At the GGA-PBEsol level, a TaNb3C2(010) slab (Pmn2_1, orthorhombic) (10.9 Å thick) shows a work function Φ of 3.38 eV. According to GGA-PBEsol, the (110) surface of Mg3La4Y (P4/mmm) (8.2 Å film) has a work function Φ of 3.19 eV. At the HSE06 hybrid DFT level, a film with its surfaces parallel to the (101) planes of Sc5Cu4Al (film thickness ~13 Å, {510}-oriented with respect to the parent cubic axes, Pd in place of the outermost Cu) (remark: doubtful) shows a work function Φ of 3.68 eV. At the MVS level, a W3MoC4(100) slab (Imm2, orthorhombic) (7.2 Å thick) shows a work function Φ of 4.57 eV. According to r2SCAN meta-GGA, a Ti4Fe(100) slab (I4/m, tetragonal) (3.5 Å thick) has a work function Φ of 3.40 eV. At the GGA-PBEsol level, a (010) film of Ca2AlSi (about 11 Å thick (on the ordered crystal's own axes), with Zr for the outermost Ca) shows a work function Φ of 4.10 eV. At the optB88-vdW level, a Rb2LaOsO6(110) slab (Fm-3m, cubic) (9.0 Å thick) shows a work function Φ of 3.82 eV. According to N12, the (10-10) surface of In6N3PAs2 (P31m) (17.3 Å film) has a work function Φ of 4.20 eV. According to HSE12s, an Ag2CuIn4(110) slab (C2/m, monoclinic) (8.1 Å thick) has a work function Φ of 3.99 eV. According to HSE06 hybrid DFT, a (10-10) film of Mg3Y3Zn2Al (about 13 Å thick (on the ordered crystal's own axes), with La for the outermost Y) (remark: doubtful: the cells may differ in a second way, such as a distortion that only some of them made, so their differences needn't come from the stated change) has a work function Φ of 2.69 eV. According to GGA-PBEsol, an Au6In3Sb2(010) slab (P2_1/c, monoclinic) (11.3 Å thick) has a work function Φ of 4.44 eV. According to GGA-PBEsol, the (110) surface of CoNiAs (F-43m) (9.5 Å film) has a work function Φ of 4.79 eV. According to DFT-LDA, the (110) surface of Ru3CoNiAl5 (P4mm) (6.3 Å film) has a work function Φ of 4.90 eV. According to r2SCAN meta-GGA, a Sr3MgIn(010) slab (Cmcm, orthorhombic) (11.0 Å thick) has a work function Φ of 2.53 eV. According to HSE06 hybrid DFT, a HfTaNiSi2(010) slab (C2/m, monoclinic) (5.7 Å thick) has a work function Φ of 4.45 eV. At the DFT-LDA level, a TiTa2Ge3Si3(001) slab (C2, monoclinic) (13.3 Å thick) shows a work function Φ of 4.51 eV. According to GGA-PBEsol, a Co2Ag2Cu(11-20) slab (R3m, rhombohedral) (6.6 Å thick) has a work function Φ of 4.45 eV. According to HSE12s, a La3PSe2(010) slab (C2/m, monoclinic) (6.4 Å thick) (remark: doubtful) has a work function Φ of 2.60 eV. According to HSE06 hybrid DFT, a ScCr2Te4(110) slab (C2/m, monoclinic) (11.3 Å thick) has a work function Φ of 4.95 eV. According to HSE06 hybrid DFT, a film with its surfaces parallel to the (10-10) planes of MgRh2 (thickness ≈ 13 Å, In substituted for the outermost Mg) has a work function Φ of 4.46 eV. At the r2SCAN meta-GGA level, a Ta4TiC5(010) slab (Immm, orthorhombic) (8.8 Å thick) shows a work function Φ of 3.49 eV. At the r2SCAN+rVV10 level, a Br substitutional on Se in a sheet of SnZnSSe (11.1% Br doping) (remark: doubtful) shows a work function Φ of 4.26 eV. At the r2SCAN+SOC level, a RuRh3(311) slab (Pm-3m, cubic) (9.1 Å thick) shows a work function Φ of 4.79 eV. According to DFT-LDA, a Pb4SnTe5(100) slab (Immm, orthorhombic) (6.8 Å thick) (remark: doubtful) has a work function Φ of 4.47 eV.